First-principles data

OH-terminated amorphous HfO2 (6.7 OH nm⁻²), reaction Ge2H6 → Ge2H5* + H* (with the H going to the surface's O), 1.19 nm² supercell, gas pressure 10 Pa; transition-state theory on ωB97M-V//r2SCAN+rVV10 (remark: r2SCAN+rVV10 missed its lab check on sticking probabilities; one patch of a glass that a learned potential made; other bonds change too; with estimated vibrations); log10 of the rate constant from the adsorbed state in s⁻¹ at 250 °C 3.4
pristine TiN(100), reaction [C5H7O2]* + MoF6 → F* + [C5H7O2]MoF5* at a full inhibitor layer of acetylacetone (enol) (bound by Hacac → C5H7O2* + ½ H2; 3.4 per nm²), 1.78 nm² supercell, gas pressure 10 Pa; transition-state theory on rev-vdW-DF2//r2SCAN+rVV10 (remark: not checked against measurements; each molecule is taken to wait as the bound ion; from a constrained structure, not a true saddle; its electronic state is in doubt; the adsorbed precursor is ionized, so this holds only at about one per cell; with estimated vibrations); log10 of the rate constant from the adsorbed state in s⁻¹ at 400 °C -13.0
clean tungsten (110) surface, reaction [C5H4N]* + Ru(tmm)(CO)3 → [C5H4N]Ru(tmm)(CO)2* + CO (Ru(tmm)(CO)3 = tricarbonyl(trimethylenemethane)ruthenium) at a full inhibitor layer of pyridine (bound by pyridine → C5H4N* + ½ H2; 4.7 per nm²), less one molecule per cell,, 1.48 nm² supercell, gas pressure 10 Pa; transition-state theory on r2SCAN+rVV10 (remark: not checked against measurements; a structure isn't fully relaxed; an upper limit; from a constrained structure, not a true saddle; the true top may be higher; with estimated vibrations); log10 of the rate constant from the adsorbed state in s⁻¹ at 250 °C 0.9
clean copper (111) surface, reaction [C4H3S]* + HfCp(NMe2)3 → NMe2* + [C4H3S]Hf(C5H5)(NMe2)2* (HfCp(NMe2)3 = (cyclopentadienyl)tris(dimethylamido)hafnium) at a full inhibitor layer of thiophene (bound by thiophene → C4H3S* + ½ H2; 4.7 per nm²), 1.48 nm² supercell, gas pressure 10 Pa; transition-state theory on rev-vdW-DF2//r2SCAN+rVV10 (remark: not checked against measurements; a structure isn't fully relaxed; from a constrained structure, not a true saddle; with estimated vibrations); log10 of the rate constant from the adsorbed state in s⁻¹ at 250 °C -24.3
OH-terminated amorphous Al2O3 (7.2 OH nm⁻²), reaction MoCl5 → MoCl4* + Cl* at a full inhibitor layer of octylphosphonic acid (bound by OctPO3H2 → OctPO3H2*; 4.5 per nm²), 1.11 nm² supercell, gas pressure 10 Pa; transition-state theory on rev-vdW-DF2//r2SCAN+rVV10 (remark: not checked against measurements; from a constrained structure, not a true saddle; one patch of a glass that a learned potential made; the reference layer relaxed to a lower form; the slab has a lower form; with estimated vibrations); log10 of the rate constant from the adsorbed state in s⁻¹ at 400 °C -27.1
clean ruthenium (0001) surface, reaction [C5H6O2]H* + CoCp2 → [C5H6O2]Co(C5H5)* + CpH (CoCp2 = bis(cyclopentadienyl)cobalt) at a full inhibitor layer of acetylacetone (enol) (bound by Hacac → C5H7O2* + ½ H2; 2.5 per nm²), 1.57 nm² supercell, gas pressure 10 Pa; transition-state theory on optB88-vdW//r2SCAN+rVV10 (remark: not checked against measurements; with estimated vibrations); log10 of the rate constant from the adsorbed state in s⁻¹ at 250 °C -6.9
methylated amorphous SiO2 (a model of SiOCH), with 2.8 Si-CH3 and 1.4 OH per nm², carrying the product of O-H* + CoCp2 → O-Co(C5H5)* + CpH, reaction Co(C5H5)* + H2 → CoH(C5H5)* + H* (with that H on an atom that held the fragment), 1.45 nm² supercell, gas pressure 10 Pa; transition-state theory on optB88-vdW//r2SCAN+rVV10 (remark: not checked against measurements; a spin crossing wasn't calculated; one patch of a glass that a learned potential made; the precursor's own reaction is doubtful; the slab may have a lower form; with estimated vibrations); log10 of the rate constant from the adsorbed state in s⁻¹ at 250 °C 5.6
wz-CoO(0001) with 5.7 bridging OH nm⁻², as a model of the native oxide on cobalt, reaction O-H* + Hf(NMe2)4 → O-Hf(NMe2)3* + HNMe2 (Hf(NMe2)4 = tetrakis(dimethylamido)hafnium) at a full inhibitor layer of butylphosphonic acid (bound by BuPO3H2 → PC4H10O3* + H*; 2.8 per nm²), 1.40 nm² supercell, gas pressure 10 Pa; transition-state theory on optB88-vdW//r2SCAN+rVV10 (remark: not checked against measurements; a surface atom is drawn up, over an unknown barrier; an unconfirmed saddle; other bonds change too; the true top may be higher; this method nearly closes the oxide's gap; with estimated vibrations); log10 of the rate constant from the adsorbed state in s⁻¹ at 250 °C 11.2